Computed values

amorphous Si2N2O with surface concentrations [NH2] = 1.7 nm⁻², [OH] = 3.4 nm⁻² and [NH] = 3.4 nm⁻², etch step (*N)(*O)2Si(NH2) + HF(g) + NH3(g) → (*N)(*O)2SiF + NH3(g) + NH3(g) (HF replacing NH2, with NH3 as the proton's relay), 1.18 nm² slab cell, reaction at the Si with starting bonds of 1.63 and 1.64 Å to O and 1.71 and 1.72 Å to N, of which the 1.71 Å one is cleaved by r2SCAN+rVV10 (remark: a proton is already shared or passed in the adsorbed state; one patch of a glass that a learned potential made; one site of one small amorphous model; other bonds change too; the surface is metastable, as it has a lower form) => zero-point energy correction to the co-adsorption energy of the two reactant molecules 0.24 eV
fluorinated bixbyite Y2O3(111), with 9.3 F per nm², etch step *YF2 + *O + HF(g) + HF(g) → *YF2-F + *O-H + HF(g) (HF splitting its H-F bond over YF2 and O, with a second HF as the proton's relay), r(Y–O) 2.20, 2.22, 2.28 and 2.33 Å, r(Y–F) 2.29 and 2.38 Å in the initial state, 1.94 nm² cell by r2SCAN+rVV10 (remark: the surface has many forms, and lower ones may exist) => zero-point energy correction to the co-adsorption energy of the two reactant molecules 0.15 eV, zero-point vibrational energy (ZPVE) correction to the reaction energy, with reactants and products at infinite separation 0.10 eV
a-SiO2 with 4.1 F atoms/nm², etch step (*O)SiF3 + HF(g) + NH3(g) → *OH + NH3(g) + SiF4(g) (HF breaking the last Si-O back bond, with NH3 as the proton's relay; once the site has reacted with 2 HF), initial d(Si-F) = 1.56, 1.57, 1.57 Å and d(Si-O) = 1.60 Å at the reacting Si, 1.60 Å bond broken, cell area 1.45 nm² by r2SCAN+rVV10 (remark: a proton is already shared or passed in the adsorbed state; one patch of a glass that a learned potential made; one site of one small amorphous model; the surface is metastable, as it has a lower form) => zero-point energy correction to the co-adsorption energy of the two reactant molecules 0.22 eV